First-principles data

1. SrLa3Au4 in P4/mmm: DFT-r2SCAN lattice parameter along the a axis 5.351 angstrom, length of lattice vector c 7.533 angstrom
2. InSc6S4 in No. 11, V_Sc (q = 0) center (6-fold site), 44-atom cell, from the pure elements: DFT-PBEsol defect formation energy 1.8 eV
3. Cu2CaGeS4 in No. 121: DFT-PBEsol harmonic mean of the directional hole effective masses 0.787 mₑ, arithmetic mean of the Voigt and Reuss shear moduli 15.49 GPa, aggregate Young's modulus Y (VRH) 43.16 GPa, stiffness matrix element C11 103.6 GPa, stiffness matrix element C12 75.51 GPa
4. GaAg2SrSi in No. 107, (1 0 0) face, 6.7 Å film: PET-OMat-S (machine-learned potential) surface energy per unit area 0.7 J/m²
5. GaV3N in No. 63, Vac_V (q = 0) center (site 1 of 2), 30-atom cell: DFT-r2SCAN D(E) averaged from about 0.4 eV below to about 0.4 eV above EF 0.703 states/eV per atom
6. PdBaSi3 in No. 107: AM05 (remark: doubtful: it includes the strain energy of another functional's geometry) formation energy -0.6 eV atom⁻¹
7. thallium chloride (TlCl) in No. 225, (0 0 1) face, 12.7 Å film: DFT-HSE06 E_vac − E_CBM 2.2 eV
8. CrRu2 in C2/m, (001) surface, 6.0 Å film: DFT (LDA) (remark: doubtful: it includes the strain energy of another functional's geometry) surface energy per unit area 3.8 J/m²
9. La5BaSb6 in No. 12: MACE-MPA-0 (machine-learned potential) formation energy -1.2 eV atom⁻¹
10. Ga2MgBa2As4 in No. 12: WC (remark: doubtful: it includes the strain energy of another functional's geometry) formation energy -0.8 eV atom⁻¹
11. Rh5Hf4Sc in No. 123: r2SCAN+SOC (remark: doubtful: it includes the strain energy of another functional's geometry) formation energy -0.9 eV atom⁻¹
12. Rh2MnSi in No. 139: DFT-PBEsol magnetization M 1.1 μ_B/atom
13. Au5Ru4 in No. 139: PBEsol+DMFT largest paramagnetic-state d-shell local moment at long times 0.324 μB, largest unscreened (instantaneous) d-shell local moment 1.621 μB, mass enhancement factor 1.315
14. Cu4Ni4Rh in No. 139, (1 1 0) face, 10.7 Å film: DFT-PBEsol calculated band-gap energy 0.0 eV
15. Pt2Hf3Sc in No. 26, (1 1 0) face, 7.9 Å film: BLYP work function 3.1 eV
16. AlPtLi2 in No. 216: DFT (LDA) D(E) averaged from about 0.2 eV below to about 0.2 eV above EF 0.342 states/eV per atom, mean magnitude of the group velocity on the Fermi surface 8.599 10⁵ m/s
17. InKBr3 in No. 146: r2SCAN+D3(BJ) calculated band-gap energy 1.6 eV
18. LaFe2PN in Cmcm: DFT-PBEsol formation energy -1.0 eV atom⁻¹
19. Cu2SrAs2, film with its surfaces parallel to the (100) planes, about 11 Å thick (on the ordered crystal's own axes): HISS work function 4.1 eV
20. ScYRb2S4 in No. 164, (11-20) face, 3.9 Å film: HISS E_vac − E_CBM 1.8 eV
21. ScNb2Rh9 in P4/mmm: mBEEF D(E) averaged from about 0.4 eV below to about 0.4 eV above EF 0.685 states/eV per atom
22. In3PSb2 in P-3m1: HISS D(E) averaged from about 0.4 eV below to about 0.4 eV above EF 0.396 states/eV per atom
23. AlGaInSb3 in No. 8: GW (G₀W₀@r2SCAN) calculated largest spacing between adjacent energy levels near the Fermi level 1.021 eV, calculated HOMO-LUMO energy gap ΔEHL 1.021 eV
24. Ta5In in C2/m, Zr substituting for Ta (site 1 of 3), 1 in 20: DFT-HSE06 D(E) averaged from about 0.4 eV below to about 0.4 eV above EF 0.593 states/eV per atom
25. La2Rh3Au in R-3m, Ag substituting for Rh, 1 in 12: OFR2 D(E) averaged from about 0.4 eV below to about 0.4 eV above EF 0.669 states/eV per atom
26. Sn2CuMn3S8 in No. 160: PBEsol+DMFT largest paramagnetic-state d-shell local moment at long times 1.932 μB, largest unscreened (instantaneous) d-shell local moment 2.576 μB
27. Ca2Pd3Sb2 in C2/m, neutral Pd vacancy (6-fold site), 28-atom cell, from the pure elements: DFT-r2SCAN defect formation energy 1.2 eV
28. MgHfZn2 in Fm-3m, (110) surface, 4.6 Å film: DFT-HSE06 D(E) averaged from about 0.2 eV below to about 0.2 eV above EF 0.670 states/eV per atom
29. SnIn3 in No. 139: MACE-MPA-0 (machine-learned potential) (remark: doubtful: it relaxed to a cell whose proportions differ from the given one's by over 8%) arithmetic mean of the Voigt and Reuss shear moduli 4.06 GPa, aggregate Young's modulus Y (VRH) 11.71 GPa, stiffness matrix element C11 34.82 GPa, stiffness matrix element C12 32.08 GPa, stiffness matrix element C13 32.95 GPa, stiffness matrix element C33 36.65 GPa
30. PdPb2 in I4/mcm, (100) surface, 13.8 Å film: rev-vdW-DF2 D(E) averaged from about 0.2 eV below to about 0.2 eV above EF 0.536 states/eV per atom
31. AlMnSi in No. 107: DFT-r2SCAN formation energy -0.3 eV atom⁻¹
32. Co2ScYMg3 in No. 12: DFT-HSE06 calculated band-gap energy 0.0 eV